Crystal	Case	Theory	Remark	Result
rocksalt MgO with 2 Ti_Mg and 2 V_Mg per 16 f.u.	lowest-energy arrangement identified, zero stress, space group C2/m	r2SCAN+rVV10	not checked against measurements	ECoN(Ti) 5.7; largest Ti displacement magnitude u_max from ideal positions 0.08 angstrom; largest O displacement magnitude u_max from ideal positions 0.24 angstrom
cubic zinc-blende Al0.67Sc0.33N with 8.33% of the cations substituted by Zn and 8.33% by Ti	fully relaxed, single Al24Sc16Ti4Zn4N48 SQS	r2SCAN+rVV10	-	ECN of Ti 3.9; average bond length of Ti 1.923 angstrom; ECN of N 3.8; average bond length of N 1.961 angstrom
perovskite BaTiO3 with 1 Al for Ti and 1 interstitial H in 8 formula units	lowest arrangement found, stress-free, space group P1	r2SCAN+rVV10	not checked against measurements	ECoN(Ti) 5.2; largest Ti displacement magnitude u_max from ideal positions 0.28 angstrom; average Al bond length 1.971 angstrom; shortest Al bond length 1.929 angstrom; ECoN(Al) 5.9; largest Al displacement magnitude u_max from ideal positions 0.07 angstrom